We ran vdW-DF2 on a two-dimensional structure of CoMg$_2$Br$_6$ [P$\bar{3}$1m, #162] (2 layers) and found that its ionization potential is 6.3 eV. When the (11$\bar{2}$0) face of ZnCd$_2$MgSe$_4$ [P3m1, #156] (4.2 Å film) is calculated with DFT (r2SCAN), the ionization potential is 6.3 eV. When the (10-10) surface of Sr3P2 [P-3m1] (8.8 Å film) is calculated with HISS+SOC, the ionization potential is 3.8 eV. When the (010) face of HgK$_2$Cl$_4$ [C2/m, #12] (6.2 Å film) is calculated with DFT (r2SCAN), the ionization potential is 5.9 eV. We ran DFT (LDA) on a sheet of Zr2TiSe6 and found that its ionization potential is 5.6 eV. We ran r2SCAN+rVV10 on the (001) face of CdRb$_2$F$_4$ [I4/mmm, #139] (13.8 Å film) and found that its ionization potential is 6.0 eV. When the (100) face of Pb$_2$AgClBr$_4$ [C2/m, #12] (5.9 Å film) is calculated with DFT-PBEsol, the ionization potential is 5.8 eV. We ran DFT (LDA) on the (010) face of GaInAsSb [Cm, #8] (6.5 Å film) and found that its ionization potential is 5.0 eV. We ran BLYP on the (010) surface of Cd4HgS3Te2 [Cm] (6.5 Å film) and found that its ionization potential is 5.0 eV. We ran hybrid DFT (HSE06) on the (101) surface of HgGa2Po4 [I-42m] (11.0 Å film) and found that its ionization potential is 5.1 eV. We ran rev-vdW-DF2 on a two-dimensional structure of Sn$_3$Nb$_2$S$_{10}$ [C2/m, #12] (1 layer) and found that its ionization potential is 6.1 eV. We ran HSE12s+SOC on the (010) face of Al$_2$B$_2$N$_3$As [Cm, #8] (4.0 Å film) (remark: doubtful: this k-mesh is coarse for a metal) and found that its ionization potential is 5.1 eV.